Simulation summary

ZrO2 (zirconia) (space group I4/mmm, no. 139), (110)-oriented surface by r2SCAN meta-GGA → surface energy 0.58 J/m² [measured: ZrO2 (monoclinic, P21/c): mean surface energy 1.9 J/m² (surface enthalpy, derived from experimental data)]
CuV2Se4 (space group Fd-3m), j: 0.4, double counting: fixed, bands: r2scan, kelvin: 600 by r²SCAN+DMFT at 600 K with J = 0.4 eV and a fixed double counting, paramagnetic → paramagnet's gap by DMFT 0.0 eV, paramagnet's largest lasting local moment along one axis by DMFT 1.17 μB, largest instantaneous local moment along one axis by DMFT 1.95 μB